First-principles data

crystal	symmetry	case	theory	result
Y3AuAl3Ge2	P31m	-	MS-B86bl	DOS within ~0.4 eV of EF 0.435 states/eV per atom
PtCu4Ni2	P-1	-	PET-OMat-S (machine-learned potential)	volume 12 Å3/atom
ScAsO₃	R3m	Ge replacing As, 1 in 7	r²SCAN	net spin magnetisation per cell 1 μB
Ca₂Pd₃Ag	P6₃/mmc	neutral missing Pd atom, 36-atom cell, from the pure elements	GGA-PBEsol	formation enthalpy 1.9 eV
In2AlP3	C222	-	DD-r²SCANH	calculated largest gap near EF 2.407 eV; calculated highest occupied to lowest unoccupied eigenvalue gap 2.407 eV
Zr₂In	P6₃/mmc	(10-10) surface, 8.7 Å film	optB88-vdW	workfunction 4.1 eV
Y₂Se₂Te	Immm	(100) surface, 8.4 Å film	HSE12	calculated minimum vertical band gap 2.165 eV
W	Pm-3n	substitutional Mo dopant (12-fold site), 1 in 32	HSE	DOS within ~0.4 eV of EF 0.271 states/eV per atom
TiAg2	P6/mmm	In substituting for Ag, 1 in 18	AM05	DOS within ~0.4 eV of EF 0.734 states/eV per atom
Rh₃Cu₄	I4/mmm	-	GGA-PBEsol	volume 12 Å3/atom
SnSi₅	P3m1	-	N12-SX	DOS within ~0.4 eV of EF 0.041 states/eV per atom
UCaO₄	R-3m	neutral missing Ca atom, 24-atom cell	HSE	calculated largest gap near EF 2.822 eV; calculated highest occupied to lowest unoccupied eigenvalue gap 0.030 eV; net spin magnetisation per cell 2 μB; largest on-site spin moment 0.276 μB